- a-Al2O3, substitutional bromine on the oxygen site: HSE06 (remark: this method missed its lab check; a learned potential made the glass; only 2 of 6 sites gave a value) standard deviation over sites of the vertical level above valence band (charge 0 to +1) 0.98 eV